Computed values

rock-salt lead selenide (001) [Fm-3m, cubic], 15.6 Å thick
functional: r²SCAN
valence band maximum below the vacuum level: 4.60 eV

Sn4Ge3C [P-43m, cubic]
functional: PBEsol
mean density of states in a window of roughly ±0.4 eV centred on E_F: 0.164 states/eV per atom
maximum phonon frequency at Γ (simulation cell): 450.1 cm^-1
formation energy referenced to the F-43m phases of SnGe and SnC: 145.7 meV per atom

hcp Cu [P63/mmc], (10-11) surface, 9.8 Å film
functional: PBE
vacuum work function: 4.59 eV
experimental value: Cu (phase not stated): work function 4.65 eV (clean surface in vacuum)

HgCdSeTe (11-20) [R3m, rhombohedral], 6.8 Å thick
functional: PBE
conduction band minimum below the vacuum level: 4.20 eV

SnPbGe2Se4 [Pm, monoclinic], +2.25% biaxial strain in the (001) plane, indexed on the ordered cell
functional: PBE+rVV10L
calculated max. energy gap near E_F: 0.713 eV
calculated E_LUMO − E_HOMO: 0.713 eV

NbWS2Se2 [Cm, monoclinic], 2D form, 1L nanosheet
functional: PET-OMAD-S (machine-learned potential)
remark: doubtful: it includes the strain energy of another functional's geometry
ΔH_f: -0.88 eV atom⁻¹

Mg4ZnO5 [I4/m]
functional: PBEsol
G_Hill: 113.2 GPa
isotropic Young's modulus in the Voigt–Reuss–Hill (VRH) scheme: 276.7 GPa
C11: 300.2 GPa
C12: 92.93 GPa
C13: 104.6 GPa

Ti8N5 [P-4m2, tetragonal], O incorporated on the N sublattice (O_N) (site 2 of 4), 1 in every 10 substituted
functional: r²SCAN
substitution energy: -1.53 eV